Calculated properties

tetragonal dimanganese antimonide [P4/nmm, no. 129] was studied in r²SCAN, where its energy of the cheapest swap of two unlike atoms equals 2.44 eV.
PuGe3 [Pm-3m] was studied in r²SCAN, where its energy of the cheapest swap of two unlike atoms equals 3.30 eV.
Within r²SCAN, Ho$_3$NiSi$_2$ [Pnma, no. 62] (elements: metals) is found to have an energy of the cheapest swap of two unlike atoms of 1.29 eV.
Within r²SCAN, PrZn$_{11}$ [I4$_1$/amd, no. 141] is found to have an energy of the cheapest swap of two unlike atoms of 3.55 eV.
LaScSi [I4/mmm, no. 139] was studied in r²SCAN, where its energy of the cheapest swap of two unlike atoms equals 1.65 eV.
Within r²SCAN, Y$_3$Ga$_4$ [Immm, no. 71] (elements: metals) is found to have an energy of the cheapest swap of two unlike atoms of 3.02 eV.
chalcopyrite silver indium disulfide [I$\bar{4}$2d, no. 122] was studied in r²SCAN+rVV10, where its energy of the cheapest swap of two unlike atoms equals 1.24 eV.
Within r²SCAN, CuZn$_2$AlSe$_4$ [I$\bar{4}$2m, no. 121] is found to have an energy of the cheapest swap of two unlike atoms of 0.28 eV.